Calculated properties

crystal, functional, remark, result
I-4 Cu2ZnSnS4(100) on Pm-3m SrTiO3(100), r2SCAN+rVV10, -, work of separation 0.46 J/m²; shortest distance across 1.67 Å; interface dipole 0.94 eV
Pnnm In4Se3(010)/P4/nmm PrOBr(001) heterojunction, r2SCAN+rVV10 with HSE06 band edges, 4f levels left out, valence offset (film less substrate) 2.62 eV; conduction offset (film less substrate) -2.14 eV
film of Pb(001) on SiC(10−10) (4H structure), r2SCAN+rVV10, -, spacing 1.94 Å
P6_3/mmc Ta3AlC2(0001) on P6_3/mmc CrSb(10-10), r2SCAN+rVV10, -, work of separation 2.98 J/m²; shortest distance across 2.77 Å; contact potential 0.05 eV